{"formula": "WNb2S2Se4", "sg": "P3m1", "xc": "r2SCAN+rVV10", "remark": "without LO-TO splitting", "highest optical phonon frequency at Γ [cm⁻¹]": 383}
{"formula": "Mg2LaCdP3", "sg": "P63/mmc", "xc": "PET-MAD-S 1.6 (machine-learned potential)", "shear modulus (VRH average) [GPa]": 34.35, "VRH-averaged elastic modulus E [GPa]": 86.28, "elastic stiffness constant C11 [GPa]": 121.7, "elastic stiffness constant C12 [GPa]": 44.26, "elastic stiffness constant C13 [GPa]": 26.49, "elastic stiffness constant C33 [GPa]": 98.75}
{"formula": "FeCo4Mn", "sg": "P3m1", "xc": "DFT (r2SCAN)", "mean atomic volume [Å3/atom]": 11.5}
{"formula": "CaCoMnGe2", "sg": "I-4m2", "xc": "LAK", "remark": "doubtful: the run may have ended in a false, metastable or unconverged electronic or spin state", "magnetic moment per atom [μB/atom]": 1.02}